Computed values

1. tetragonal rutile SnO<sub>2</sub>(110) surface, d<sub>slab</sub> = 6.8 Å: DFT (PBEsol) specific surface energy 1.1 J m-2
2. hexagonal NbAl(11-20) surface (P-6m2), d<sub>slab</sub> = 5.9 Å: DFT (PBEsol) (remark: doubtful: it includes the strain energy of another functional's geometry) specific surface energy 2.0 J m-2
3. tetragonal LaIrSi<sub>3</sub>(100) surface (I4mm), d<sub>slab</sub> = 6.4 Å: DFT (PBE) average DOS within approximately ±0.2 eV of the Fermi level 0.367 states/eV per atom
4. monoclinic WMoO<sub>6</sub> (Pm), isolated sheet, 1 monolayer: DFT (PBE) (remark: doubtful) CBM depth below vacuum 7.6 eV